Crystal & Symmetry & Method & Result & experiment \\
\hline
Ho$_{2}$CuSb$_{4}$ & #115 & r2SCAN+rVV10 & calculated density 8.52 g/cc; decomposition energy ΔE$_{d}$ (compound minus competing phases) 5 meV atom⁻¹; density of states at the Fermi energy 0.31 per eV per atom & - \\
orthorhombic Nb$_{2}$Ni$_{4}$O$_{9}$ & Pbcn, No. 60 & r2SCAN+U & calculated density 5.90 g/cc; decomposition energy ΔE$_{d}$ (compound minus competing phases) 12 meV atom⁻¹ & - \\
ZnBi$_{7}$Ge$_{8}$Te$_{20}$ & P3m1, No. 156 & r2SCAN+D4 & calculated density 6.92 g/cc; decomposition energy ΔE$_{d}$ (compound minus competing phases) 66 meV atom⁻¹; density of states at the Fermi energy 0.36 per eV per atom & - \\
Co$_{4}$MnNb & F$\bar{4}$3m, No. 216 & r2SCAN & calculated density 8.57 g/cc; decomposition energy ΔE$_{d}$ (compound minus competing phases) 21 meV atom⁻¹; atomisation energy per atom 4.89 eV atom⁻¹; density of states at the Fermi energy 0.86 per eV per atom & - \\
Cd5In2Te8 & I-4m2 & r2SCAN+rVV10 & calculated density 5.75 g/cc; decomposition energy ΔE$_{d}$ (compound minus competing phases) 7 meV atom⁻¹; atomisation energy per atom 2.60 eV atom⁻¹ & - \\
MoW$_{12}$Al$_{7}$O$_{48}$ & P1, No. 1 & r2SCAN & calculated density 5.08 g/cc; decomposition energy ΔE$_{d}$ (compound minus competing phases) 25 meV atom⁻¹; atomisation energy per atom 6.40 eV atom⁻¹ & - \\
Hg$_{4}$TlSe$_{5}$ & R3m, No. 160 & r2SCAN & calculated density 7.55 g/cc; decomposition energy ΔE$_{d}$ (compound minus competing phases) 60 meV atom⁻¹; atomisation energy per atom 1.88 eV atom⁻¹; density of states at the Fermi energy 0.33 per eV per atom & - \\
Tb$_{2}$SeS & R$\bar{3}$m, No. 166 & r2SCAN & calculated density 7.86 g/cc; decomposition energy ΔE$_{d}$ (compound minus competing phases) -7 meV atom⁻¹; density of states at the Fermi energy 0.32 per eV per atom & - \\
BiGeTe$_{3}$ & R$\bar{3}$, No. 148 & r2SCAN & calculated density 6.17 g/cc; decomposition energy ΔE$_{d}$ (compound minus competing phases) -38 meV atom⁻¹; atomisation energy per atom 2.80 eV atom⁻¹ & - \\
CoHoC & P4$_{2}$/mmc, No. 131 & r2SCAN & calculated density 8.74 g/cc; decomposition energy ΔE$_{d}$ (compound minus competing phases) -51 meV atom⁻¹; density of states at the Fermi energy 0.25 per eV per atom & - \\
Ta$_{2}$MgN$_{3}$ & P6$_{3}$/mcm, No. 193 & r2SCAN & calculated density 11.61 g/cc; decomposition energy ΔE$_{d}$ (compound minus competing phases) -65 meV atom⁻¹; atomisation energy per atom 6.72 eV atom⁻¹; density of states at the Fermi energy 0.00 per eV per atom & - \\
Si$_{7}$C & P$\bar{4}$3m, No. 215 & r2SCAN & calculated density 2.50 g/cc; decomposition energy ΔE$_{d}$ (compound minus competing phases) 261 meV atom⁻¹; atomisation energy per atom 4.85 eV atom⁻¹; density of states at the Fermi energy 0.02 per eV per atom & - \\
LaB$_{2}$O$_{4}$Cl & P$\bar{1}$, No. 2 & r2SCAN & calculated density 3.98 g/cc; decomposition energy ΔE$_{d}$ (compound minus competing phases) -4 meV atom⁻¹; atomisation energy per atom 6.58 eV atom⁻¹ & - \\
Zr$_{2}$HfUN$_{4}$ & R3m, No. 160 & r2SCAN & calculated density 10.82 g/cc; decomposition energy ΔE$_{d}$ (compound minus competing phases) 17 meV atom⁻¹; atomisation energy per atom 7.16 eV atom⁻¹; density of states at the Fermi energy 0.39 per eV per atom & - \\
CoSr$_{2}$Si$_{2}$O$_{7}$ & P$\bar{4}$2$_{1}$m, No. 113 & r2SCAN+U & calculated density 4.01 g/cc; decomposition energy ΔE$_{d}$ (compound minus competing phases) -17 meV atom⁻¹ & - \\
Bi$_{2}$Ca$_{4}$O & I4/mmm, No. 139 & r2SCAN+rVV10 & calculated density 5.40 g/cc; decomposition energy ΔE$_{d}$ (compound minus competing phases) -65 meV atom⁻¹; atomisation energy per atom 4.16 eV atom⁻¹ & - \\
CuZrSi$_{2}$ & P4/nmm, No. 129 & r2SCAN & calculated density 5.66 g/cc; decomposition energy ΔE$_{d}$ (compound minus competing phases) 23 meV atom⁻¹; atomisation energy per atom 5.27 eV atom⁻¹; density of states at the Fermi energy 0.36 per eV per atom & - \\
PbAc2I2 & P-3m1 & r2SCAN+rVV10 & calculated density 6.85 g/cc; decomposition energy ΔE$_{d}$ (compound minus competing phases) -15 meV atom⁻¹; atomisation energy per atom 4.10 eV atom⁻¹ & - \\
Hf$_{7}$CeO$_{16}$ & P1, No. 1 & HSE06 & calculated density 9.94 g/cc; decomposition energy ΔE$_{d}$ (compound minus competing phases) 44 meV atom⁻¹ & - \\
PbPdLa & P$\bar{6}$2m, No. 189 & r2SCAN & calculated density 10.00 g/cc; decomposition energy ΔE$_{d}$ (compound minus competing phases) -59 meV atom⁻¹; atomisation energy per atom 4.48 eV atom⁻¹; density of states at the Fermi energy 0.31 per eV per atom & - \\
Ruddlesden-Popper TiSr$_{2}$O$_{4}$ & I4/mmm, No. 139 & r2SCAN & calculated density 5.01 g/cc; decomposition energy ΔE$_{d}$ (compound minus competing phases) -11 meV atom⁻¹; atomisation energy per atom 6.15 eV atom⁻¹ & density = 4.7 g/cm³ \\
CuZr & Cm, No. 8 & r2SCAN & calculated density 7.40 g/cc; decomposition energy ΔE$_{d}$ (compound minus competing phases) 21 meV atom⁻¹; atomisation energy per atom 4.93 eV atom⁻¹; density of states at the Fermi energy 0.87 per eV per atom & CuZr (amorphous, metallic glass): density = 7.33 g/cm³ \\
Ni$_{15}$O$_{16}$ & R$\bar{3}$m, No. 166 & r2SCAN & calculated density 6.65 g/cc; decomposition energy ΔE$_{d}$ (compound minus competing phases) 30 meV atom⁻¹; atomisation energy per atom 4.85 eV atom⁻¹; density of states at the Fermi energy 0.26 per eV per atom & - \\
GaNb$_{4}$C$_{2}$ & P6$_{3}$/mmc, No. 194 & r2SCAN & calculated density 7.73 g/cc; decomposition energy ΔE$_{d}$ (compound minus competing phases) 13 meV atom⁻¹; atomisation energy per atom 6.87 eV atom⁻¹; density of states at the Fermi energy 0.30 per eV per atom & - \\